Simulation summary

Within LAK on r2SCAN geometries, an O atom (bonded to 4 In; 3.62 Å from the defect) at an O vacancy holding two H (charge +2; as one H on metal and a hydroxyl; the missing O was bonded to 1 In and 2 Zn; nearest metals Zn at 1.7 Å, In at 2.1 Å, Zn at 2.5 Å, In at 3.4 Å and In at 3.5 Å) in amorphous InZnO_x (In/Zn = 2/1) (remark: such values missed their lab check; a learned potential made the glass) is found to have a ¹⁷O QCC (C_Q) of 2.12 MHz.
a short-circuited Ir(001)/KNbO$_{3}$(001)/Ir(001) capacitor with a tetragonal P4mm film (monodomain ferroelectric of 16 cation planes, NbO$_{2}$ facing the bottom electrode and KO the top, fcc Ir epitaxially strained to it, atomically sharp interfaces, up-polarized after the down state reversed spontaneously) was studied in LDA on r2SCAN+rVV10 geometries (remark: not checked against measurements; sensitive to the k-mesh; a band edge is near the Fermi level in r2SCAN+rVV10, so carriers may spill into the film), where its electric field across the film thickness (negative when opposing the polarisation) equals -0.9 MV/cm.
Sc on Hf's site next to Si on Hf's site in HfO2 [Pca21] (charge -2, spin 1/2, about C1 symmetry, nucleus: Sc with 7 O at 2.13 to 2.35 Å, part of the defect, 3.25 Å from the atom with the most spin) was studied in DD-PBE0 on HSE06 geometries (remark: not checked against measurements; the electron may be partly the host's own), where its C$_{Q}$(⁴⁵Sc) equals -9.74 MHz.
Within BEEF-vdW on rev-vdW-DF2 geometries, an ordered monolayer of C6H6O (R-OH → RO* + ½ H2, R = phenyl) on Ni(111) (clean surface) (remark: this kind of calculation missed its lab check; at one density or more, a ring has leant over, and binds through its carbons) is found to have a SAM packing density with the lowest energy per adsorbate (3.21 vs 3.85 vs 4.81) of 4.81 molecules/nm².
A Ga atom (bonded to 4 O; 3.85 Å from the defect) at an O vacancy holding one H (charge -1; as H on metal; the missing O was bonded to 1 Ga and 3 Zn; nearest metals Zn at 1.6 Å, Zn at 2.2 Å, Zn at 2.2 Å, Ga at 2.3 Å and Zn at 3.3 Å) in amorphous GaZnO_x (Ga/Zn = 1/5) was studied in r²SCAN (remark: such values missed their lab check; a learned potential made the glass; it may ionize in a larger cell; metals trap two of the electrons, and in HSE06 such forms are almost never as stable as charge +1), where its C_Q (e²qQ/h) of ⁷¹Ga equals -7.9 MHz and its EFG tensor asymmetry equals 0.74.
Within rev-vdW-DF2, HCOO/Ru(10$\bar{1}$5) precovered with p-cymene at a density of 0.6 nm⁻² (1.69 nm² cell, cymene: p-cymene) (remark: this method missed its lab check on clean surfaces; the search may have missed a lower arrangement of the layer; the clean surface's cell may differ in width) is found to have a ΔΔE_ads vs. clean surface (positive = weaker binding) of 0.04 eV.
A C atom (in C4H10GaO3; bonded to 2 H, C and Ga; C-C 1.51 Å, C-Ga 1.98 Å) of the adsorbed product of the step O-GaEt2* + O3 → O-GaEt(CH2CH2-OOOH)* (earlier: GaEt3 binds at O-H and loses Et as C2H6) on hydroxylated β-Ga$_{2}$O$_{3}$(010) (5.8 terminal OH/nm², 5.8 bridging OH/nm²) (adsorbed at a surface density of 0.73 × 10¹⁴ per cm²) was studied in HSE06 ΔSCF on r2SCAN+rVV10 geometries (remark: not checked against measurements; the product may have lower forms), where its C 1s core-level shift vs. C bonded to 2 H, C and Ga in gas-phase GaEt3 equals -0.36 eV.
gaseous Fe(OH) (name: hydroxoiron) was studied in binary-encounter-Bethe (BEB) theory on G0W0 levels//ωB97X-D3(BJ) (remark: not checked against measurements; a ground state's spin is unsure), where its maximum total ionisation cross section by electron impact equals 6.26 Å² and its electron ionization (EI) cross-section peak energy equals 86 eV.
Within r²SCAN, Ga-doped Si$_{3}$Ge (P-4m2, 0.694% of Si sites substituted, 2.5×10²⁰ cm⁻³) (ordered alloy, periodic neutral dopants, 2Si+2Ge neighbor site, undoped r2SCAN lattice parameters, site sym. mm2, w/o SOC) (remark: not checked against measurements; another form is close in energy, and other methods may prefer it) is found to have an E$_{VBM}$ − E$_{F}$ of the pure host at equal hole concentration with a homogeneous compensating background charge of 0.147 eV.
The ligand transfer Cl* + Hdmae → dmae* + HCl (dmae = 2-dimethylaminoethoxide), which hands dmae to a top Cu atom (originally bonded to 3 Cl) on CuCl(110) slab (1.60 nm² surface cell) was studied in r2SCAN+rVV10 (remark: the saddle may be that of another motion; the whole slab distorted, so it may not be the real surface), where its ZPVE correction to the saddle-point energy relative to isolated reactants equals -0.12 eV.
Within r²SCAN, an In atom (bonded to 6 O; 2.76 Å from the defect) at interstitial H (charge +1; as a hydroxyl; nearest metals Ga at 2.5 Å, In at 2.6 Å, In at 2.8 Å, In at 2.8 Å and In at 3.1 Å) in amorphous indium gallium zinc oxide with an atomic ratio of In:Ga:Zn = 2:3:1 (remark: not checked against measurements; a learned potential made the glass; without the cell's charged background, about 0.2 eV higher per unit of positive charge; with the core hole its sign may differ) is found to have an initial-state indium 1s core-electron binding energy minus its mean value in the film without defects of 0.19 eV and an In 1s BE shift (initial state only, same atom, defective minus pristine) of 0.30 eV.
The reaction Hf(HCOO)4* → Hf vacancy + Hf(HCOO)4(g) at a top Hf atom (originally bonded to 6 F) on amorphous HfOF$_{2}$ (1.39 nm² surface cell) was studied in rev-vdW-DF2//r2SCAN+rVV10 (remark: not checked against measurements; one site of one small amorphous model), where its energy required for desorption of the etch product equals 3.49 eV.
A neutral Mg atom on In's site in clean (110)-oriented InP surface (1.47 nm² surface cell) was studied in HSE06-D3(BJ)//r2SCAN+rVV10 (remark: r2SCAN+rVV10 missed its lab check; its electronic state is in doubt), where its energy change on moving the atom from the sixth layer to the top layer equals -0.37 eV, its ΔE$_{seg}$ from layer 6 to layer 2, negative when the atom prefers layer 2 equals 0.00 eV, its ΔE$_{seg}$ from layer 6 to layer 3, negative when the atom prefers layer 3 equals -0.04 eV and its E$_{seg}$(6→4), negative = favourable equals -0.02 eV.
A C atom (bonded to 2 H, N and C; one of 4 alike) of intact adsorbed SiH2(NEt2)2 on bare ($\bar{1}$11) surface of monoclinic ZrO$_{2}$ (adsorbed at a surface density of 0.75 × 10¹⁴ per cm²) was studied in HSE06 ΔSCF on r2SCAN+rVV10 geometries (remark: its lab check passed, but had no case like this), where its binding energy E$_{b}$ of the carbon 1s level with respect to the vacuum level of the surface without adsorbates (calibrated to one measured line) equals 290.60 eV.
Within LAK on r2SCAN geometries, an O atom (bonded to 2 In and 1 Ga; 3.66 Å from the defect) at an O vacancy (charge +2; the missing O was bonded to 1 In and 3 Ga; nearest metals Ga at 2.2 Å, Ga at 2.3 Å, Ga at 2.3 Å, In at 2.7 Å and Ga at 3.0 Å) in amorphous InGaO_x (In/Ga = 1/1) (remark: such values missed their lab check; a learned potential made the glass) is found to have a ¹⁷O QCC (C_Q) of 4.60 MHz.
Fe on Al's site in wurtzite AlN [P63mc] (charge -1, spin 2, about Cs symmetry, nucleus: Al with 4 N at 1.84 to 1.91 Å, 3.1 Å from the atom with the most spin, mean of 2 alike) was studied in HSE06 (remark: the isotropic part lacks core polarization), where its a$_{iso}$(²⁷Al) equals 3.08 MHz and its ²⁷Al dipolar hyperfine coupling b (A$_{∥}$ = a$_{iso}$ + 2b) equals 0.64 MHz.
Within r2SCAN+rVV10, Ca-Ti co-doped h-BN-like AlN (16.7% Ca, 16.7% Ti of cation sites), constrained to be planar (epitaxial constraint: wurtzite-phase (0001), biaxial strain +3%, single quasirandom configuration, Al$_{32}$Ca$_{8}$Ti$_{8}$N$_{48}$) (remark: not checked against measurements) is found to have a relative energy (wurtzite film = 0) of 160.1 meV per formula unit.
a w-Al$_{0.67}$Sc$_{0.33}$N(0001) capacitor (Mo(110) electrodes, shorted, V = 0) (8 cation planes thick, ordered alloy with zigzag chains of the rarer cation, bcc Mo strained to fit the film, abrupt single-domain model, with W in place of the metal of the electrode's first plane at its top interface, polarized away from the top interface) was studied in RPBE on r2SCAN+rVV10 geometries (remark: not checked against measurements), where its electric field across the film thickness (negative when opposing the polarisation) equals 2.3 MV/cm.
An O atom (bonded to 2 In and 1 Zn; 2.60 Å from the defect) at an O vacancy holding one H (charge -1; as H on metal; the missing O was bonded to 2 In and 1 Ga; nearest metals In at 2.0 Å, In at 2.1 Å, Ga at 2.1 Å, Zn at 2.7 Å and Zn at 3.2 Å) in amorphous In-Ga-Zn oxide (In:Ga:Zn = 2:1:1) was studied in r²SCAN (remark: not checked against measurements; a learned potential made the glass; it may ionize in a larger cell; metals trap two of the electrons, and in HSE06 such forms are almost never as stable as charge +1; without the cell's charged background, about 0.2 eV higher per unit of positive charge; with the core hole its sign may differ), where its initial-state oxygen 1s core-electron binding energy minus its mean value in the film without defects equals -0.25 eV and its O 1s BE shift (initial state only, same atom, defective minus pristine) equals -0.09 eV.
4-layer GaSe in the AbbA-BccB-AbbA-BaaB stacking order (stacking notation starts at the bottom, capitals mark anions) was studied in HSE06 on r2SCAN+rVV10 geometries (remark: not checked against measurements), where its projected weight of the lowest-energy conduction band state on layer 1 from the bottom equals 19 %, its projected weight of the lowest-energy conduction band state on layer 2 from the bottom equals 31 %, its projected weight of the lowest-energy conduction band state on layer 3 from the bottom equals 31 % and its projected weight of the lowest-energy conduction band state on layer 4 from the bottom equals 19 %.
Al on Hf's site next to Al on Hf's site in HfZrO4 [Pc] (polar orthorhombic phase, Hf and Zr in alternate (001) planes, charge -1, spin 1/2, about C1 symmetry, nucleus: Hf with 7 O at 2.05 to 2.31 Å, 3.61 Å from the atom with the most spin) was studied in HSE06 (remark: this charge is never the stable one; the isotropic part lacks core polarization), where its principal component of A(¹⁷⁷Hf) with the smallest absolute value equals -5.99 MHz, its ¹⁷⁷Hf principal hyperfine coupling constant (middle by magnitude) equals -7.44 MHz and its largest-magnitude principal value of the ¹⁷⁷Hf hyperfine tensor equals -7.46 MHz.
A Na-for-Nb substitution in hexagonal niobium nitride [P$\bar{6}$m2] (element-rich limits at μ$_{i}$ = μ$_{i}$(pure element) or where a vacancy formation energy reaches zero, other compounds neglected) was studied in r²SCAN (remark: not checked against measurements; a structure wasn't relaxed in its final electronic state), where its solution energy of Na under Nb-rich conditions, relative to bulk Na equals 3.62 eV and its solution energy of Na under N-rich conditions, relative to bulk Na equals 0.97 eV.
A pair made of a Si-for-Ge substitution and an Y-for-Ge substitution in quartz-type germanium dioxide (charge 0, spin 1/2, about C1 symmetry, nucleus: O with 1 Ge at 1.80 Å and 1 Y at 2.48 Å, with the most spin) was studied in HSE06 (remark: a lower, rearranged state exists), where its l = 1 component of the spin population in the atom's PAW sphere equals 0.726 electrons.
An O atom (bonded to 1 In, 1 Ga and 1 Zn; 3.12 Å from the defect) at an O vacancy (charge 0; the missing O was bonded to 1 In, 1 Ga and 1 Zn; nearest metals In at 1.8 Å, Ga at 2.5 Å, Zn at 2.6 Å, Zn at 2.7 Å and In at 3.3 Å) in amorphous In-Ga-Zn oxide (In:Ga:Zn = 3:2:1) was studied in HSE06 on r2SCAN geometries (remark: such values missed their lab check; a learned potential made the glass; it may ionize in a larger cell), where its ¹⁷O QCC (C_Q) equals 5.76 MHz.